DFT results

Crystal, Space group, System, experiment, Theory, Heat of formation [eV atom⁻¹]
MoAuGeP3, R3m, -, -, r²SCAN+rVV10, -0.23
trigonal In3YO3, "P3m1, #156", no spin, -, r2SCAN meta-GGA, -1.99
In3N, P3m1, -, -, r2SCAN meta-GGA, -0.04
rhombohedral Ag2Pd2Ni, "R-3m, #166", -, -, r2SCAN meta-GGA, 0.00
Cd4AlPTe4, F-43m, -, -, r²SCAN+rVV10, -0.32
cubic Bi4In3HgLi, "P-43m, #215", -, -, r²SCAN+rVV10, -0.08
orthorhombic Zn3Cu2O4, "Pmc21, #26", -, -, r2SCAN meta-GGA, -1.16
HoGaBr6, C2/m, -, -, r²SCAN+rVV10, -1.51
Sr3Cu2O4, C2/c, -, -, r2SCAN meta-GGA, -2.14
hexagonal ordered MnSb0.5As0.5, "P-6m2, #187", -, -, r2SCAN meta-GGA, -0.30
Sr3NiO5, P21/m, -, -, r²SCAN+U, -2.31
triclinic RhCa2Si, "P-1, #2", -, -, r2SCAN meta-GGA, -0.67
trigonal BiNi2Mg, "P3, #143", -, -, r²SCAN+rVV10, -0.08
monoclinic HgCu2O3, "C2/c, #15", -, -, r2SCAN meta-GGA, -0.60
trigonal Ba2N, "P-3m1, #164", -, -, r2SCAN meta-GGA, -0.59
monoclinic BiSbSe3, "P21/m, #11", -, -, r²SCAN+rVV10, -0.35
tetragonal CrGa4Fe3Sr8P4O12, "P-42m, #111", -, -, r2SCAN meta-GGA, -2.10
trigonal Rh2CuO3, "P3m1, #156", -, -, r²SCAN+U, -0.62
ZnSnS, P-3m1, -, -, r²SCAN+rVV10, -0.34
orthorhombic FeMn2Br6, "Pnnm, #58", -, -, r²SCAN+rVV10, -1.01
orthorhombic HfPd2O6, "Pmn21, #31", -, -, r2SCAN meta-GGA, -1.53
monoclinic ScAuTe3, "Cm, #8", no spin, -, r²SCAN+rVV10, -0.69
HfSbPS6, P21/c, -, -, r²SCAN+rVV10, -0.77
cubic CaTe, "F-43m, #216", -, "CaTe (B1, Fm-3m): formation enthalpy -263.6 kJ/mol, or -1.366 eV/atom (298.15 K)", r²SCAN+rVV10, -1.60